When Si: the Si(001) surface with 1 Hf, 1 N and 1 H added, and 1 Si removed, structure c7acbb is calculated with PBEsol, the net change in energy since the start is -0.79 eV.